According to r²SCAN on HSE06 geometries, Nb on Hf's site next to Sr on Hf's site in monoclinic HfO2 in P21/c (charge -2, spin 1/2, about C1 symmetry, nucleus: O with 3 Hf at 2.06 to 2.31 Å and 1 Nb at 2.32 Å, 2.32 Å from the atom with the most spin) (remark: in a test radical the isotropic part was over 25% off the all-electron value) has an isotropic ¹⁷O HFCC of -3.21 MHz and an electron–nuclear dipolar coupling constant T for ¹⁷O (A∥ = A_iso + 2T) of -2.80 MHz. At the r²SCAN on HSE06 geometries level, a H interstitial paired with Hf on the Y site in cubic Y₂O₃ in Ia3̄, No. 206 (charge +1, spin 1/2, on the Y site with 6 O at a mean 2.28 Å, about C1 symmetry, nucleus: O with 4 Y at 2.26 to 2.33 Å and 1 H at 2.42 Å, 2.42 Å from the atom with the most spin) (remark: this charge is never the stable one; in a test radical the isotropic part was over 25% off the all-electron value) shows an isotropic ¹⁷O HFCC of -24.3 MHz and an electron–nuclear dipolar coupling constant T for ¹⁷O (A∥ = A_iso + 2T) of -14.7 MHz. At the r²SCAN on HSE06 geometries level, Sb on the Hf site in HfZrO₄ in Pc, No. 7 (polar orthorhombic phase, Hf and Zr in alternate (001) planes, charge 0, spin 1/2, about C1 symmetry, nucleus: O with 1 Hf at 2.06 Å, 1 Sb at 2.08 Å and 1 Zr at 2.19 Å, 2.08 Å from the atom with the most spin) (remark: this charge is never the stable one; in a test radical the isotropic part was over 25% off the all-electron value) shows an isotropic ¹⁷O HFCC of -39.4 MHz and an electron–nuclear dipolar coupling constant T for ¹⁷O (A∥ = A_iso + 2T) of -10.8 MHz. At the HSE06 hybrid DFT level, W on In's site next to Zn on Ga's site in InGaZnO4 in P2/m (Ga and Zn ordered in rows, charge +1, spin 1/2, on the In site with 6 O at a mean 2.19 Å, about C1 symmetry, nucleus: O with 1 W at 2.03 Å, 1 Zn at 2.04 Å and 2 In at 2.21 to 2.24 Å, 2.03 Å from the atom with the most spin) shows an isotropic ¹⁷O HFCC of -2.47 MHz, an electron–nuclear dipolar coupling constant T for ¹⁷O (A∥ = A_iso + 2T) of -4.97 MHz, a ¹⁷O quadrupole coupling constant of -1.10 MHz, a η_Q of 0.52, a ∫(ρ↑ − ρ↓) dV over the atom's Voronoi cell of 0.042 electrons and a local p-channel spin population (PAW-sphere projection) of 0.011 electrons. According to PBEsol on HSE06 geometries, Mn on Hf's site in HfSiO4 in I41/amd (charge -1, spin 2, about C2v symmetry, nucleus: O with 1 Si at 1.61 Å, 1 Hf at 2.07 Å and 1 Mn at 2.22 Å, 2.22 Å from the atom with the most spin, mean of 2 alike) has an isotropic ¹⁷O HFCC of -9.49 MHz, an electron–nuclear dipolar coupling constant T for ¹⁷O (A∥ = A_iso + 2T) of -2.17 MHz, a ¹⁷O quadrupole coupling constant of -2.60 MHz and a ∫(ρ↑ − ρ↓) dV over the atom's Voronoi cell of 0.054 electrons. At the r²SCAN on HSE06 geometries level, Mg on the Si site paired with Hf on the Si site in α-quartz SiO₂ in P3₂21, No. 154 (charge -1, spin 1/2, about C1 symmetry, nucleus: O with 1 Si at 1.58 Å and 1 Mg at 1.88 Å, 2.41 Å from the atom with the most spin) (remark: HSE06, which gave the structure, may spread the hole too far; in a test radical the isotropic part was over 25% off the all-electron value) shows an isotropic ¹⁷O HFCC of -52.5 MHz and an electron–nuclear dipolar coupling constant T for ¹⁷O (A∥ = A_iso + 2T) of -36.0 MHz. According to DD-PBE0 on HSE06 geometries, Cl on O's site next to F on O's site in monoclinic ZrO2 in P21/c (charge -1, spin 1/2, on the O site with 3 Zr at a mean 2.09 Å and the O site with 3 Zr at a mean 2.09 Å, about C1 symmetry, nucleus: O with 4 Zr at 2.15 to 2.26 Å, 3.81 Å from the atom with the most spin) (remark: this charge is never the stable one) has an isotropic ¹⁷O HFCC of -0.82 MHz, an electron–nuclear dipolar coupling constant T for ¹⁷O (A∥ = A_iso + 2T) of -3.49 MHz, a ¹⁷O quadrupole coupling constant of -0.58 MHz and a ∫(ρ↑ − ρ↓) dV over the atom's Voronoi cell of 0.037 electrons. According to r²SCAN on HSE06 geometries, Y on the Zr site paired with F on the O site in ZrSiO₄ in I4₁/amd, No. 141 (charge +1, spin 1/2, about C1 symmetry, nucleus: O with 1 Si at 1.66 Å and 2 Zr at 2.23 to 2.28 Å, 2.44 Å from the atom with the most spin) (remark: in a test radical the isotropic part was over 25% off the all-electron value) has an isotropic ¹⁷O HFCC of -46.2 MHz and an electron–nuclear dipolar coupling constant T for ¹⁷O (A∥ = A_iso + 2T) of -44.7 MHz. According to DD-PBE0 on HSE06 geometries, W on Sn's site in rutile SnO2 in P42/mnm (charge +1, spin 1/2, about D2h symmetry, nucleus: O with 1 W at 1.99 Å and 2 Sn at 2.10 to 2.11 Å, 1.99 Å from the atom with the most spin, mean of 4 alike) (remark: sensitive to the k-mesh) has an isotropic ¹⁷O HFCC of 2.38 MHz, an electron–nuclear dipolar coupling constant T for ¹⁷O (A∥ = A_iso + 2T) of -2.91 MHz, a ¹⁷O quadrupole coupling constant of 4.01 MHz and a ∫(ρ↑ − ρ↓) dV over the atom's Voronoi cell of 0.033 electrons. At the r²SCAN on HSE06 geometries level, Co on La's site in hexagonal La2O3 in P-3m1 (charge -2, spin 1, about C1 symmetry, nucleus: O with 1 Co at 2.29 Å and 5 La at 2.54 to 2.84 Å, 2.29 Å from the atom with the most spin) (remark: in a test radical the isotropic part was over 25% off the all-electron value) shows an isotropic ¹⁷O HFCC of -14.1 MHz and an electron–nuclear dipolar coupling constant T for ¹⁷O (A∥ = A_iso + 2T) of -3.76 MHz. According to HSE06 hybrid DFT, Zn on the Al site paired with Mg on the Al site in corundum (Al₂O₃) (charge -1, spin 1/2, about C1 symmetry, nucleus: O with 3 Al at 1.83 to 1.94 Å and 1 Zn at 1.92 Å, 3.92 Å from the atom with the most spin) (remark: HSE06, which gave the structure, may spread the hole too far) has an isotropic ¹⁷O HFCC of -15.4 MHz, an electron–nuclear dipolar coupling constant T for ¹⁷O (A∥ = A_iso + 2T) of -11.4 MHz, a ¹⁷O quadrupole coupling constant of 2.54 MHz, a η_Q of 0.73, a ∫(ρ↑ − ρ↓) dV over the atom's Voronoi cell of 0.065 electrons and a spin-up minus spin-down s occupation in the atom's PAW sphere of 0.002 electrons. According to PBEsol on HSE06 geometries, Ca on the Ga site paired with C on the O site in monoclinic Ga₂O₃ (charge 0, spin 1/2, on the O site with 3 Ga at a mean 1.91 Å and the Ga site with 6 O at a mean 2.00 Å, about C1 symmetry, nucleus: O with 3 Ga at 1.83 to 1.99 Å, 2.71 Å from the atom with the most spin) has an isotropic ¹⁷O HFCC of -24.2 MHz, an electron–nuclear dipolar coupling constant T for ¹⁷O (A∥ = A_iso + 2T) of -5.04 MHz, a ¹⁷O quadrupole coupling constant of 4.72 MHz and a ∫(ρ↑ − ρ↓) dV over the atom's Voronoi cell of 0.033 electrons. At the HSE06 hybrid DFT level, F on the O site paired with F on the O site in rutile TiO₂ in P4₂/mnm, No. 136 (charge 0, spin 1, about C2 symmetry, nucleus: O with 3 Ti at 1.87 to 2.03 Å, 2.03 Å from the atom with the most spin, mean of 2 alike) shows an isotropic ¹⁷O HFCC of 3.01 MHz, an electron–nuclear dipolar coupling constant T for ¹⁷O (A∥ = A_iso + 2T) of -1.36 MHz, a ∫(ρ↑ − ρ↓) dV over the atom's Voronoi cell of 0.014 electrons, a spin-up minus spin-down s occupation in the atom's PAW sphere of -0.001 electrons and a local p-channel spin population (PAW-sphere projection) of -0.008 electrons. According to HSE06 hybrid DFT, Mg on Zn's site next to Sn on Zn's site in wurtzite ZnO in P63mc (charge +1, spin 1/2, about Cs symmetry, nucleus: O with 1 Sn at 2.02 Å and 3 Zn at 2.04 to 2.05 Å, 2.02 Å from the atom with the most spin, mean of 2 alike) (remark: probably depends on the cell's size) has an isotropic ¹⁷O HFCC of -140 MHz, an electron–nuclear dipolar coupling constant T for ¹⁷O (A∥ = A_iso + 2T) of -10.6 MHz, a ¹⁷O quadrupole coupling constant of -2.64 MHz, a η_Q of 0.13, a ∫(ρ↑ − ρ↓) dV over the atom's Voronoi cell of 0.081 electrons and a spin-up minus spin-down s occupation in the atom's PAW sphere of 0.015 electrons. According to HSE06 hybrid DFT, N on the O site paired with Ga on the Mg site in rock-salt MgO (charge +1, spin 1/2, about C2v symmetry, nucleus: O with 6 Mg at 2.08 to 2.12 Å, 3.01 Å from the atom with the most spin, mean of 2 alike) has an isotropic ¹⁷O HFCC of 1.44 MHz, an electron–nuclear dipolar coupling constant T for ¹⁷O (A∥ = A_iso + 2T) of -0.12 MHz, a ¹⁷O quadrupole coupling constant of 0.35 MHz, a η_Q of 0.16, a ∫(ρ↑ − ρ↓) dV over the atom's Voronoi cell of -0.002 electrons and a local p-channel spin population (PAW-sphere projection) of -0.001 electrons. At the PBEsol on HSE06 geometries level, Si on Ge's site next to a vacancy of Ge in rutile GeO2 in P42/mnm (charge -2, spin 1, about C1 symmetry, nucleus: O with 2 Ge at 1.77 to 1.78 Å, 2.91 Å from the atom with the most spin) shows an isotropic ¹⁷O HFCC of -3.83 MHz, an electron–nuclear dipolar coupling constant T for ¹⁷O (A∥ = A_iso + 2T) of -5.32 MHz and a ∫(ρ↑ − ρ↓) dV over the atom's Voronoi cell of 0.072 electrons.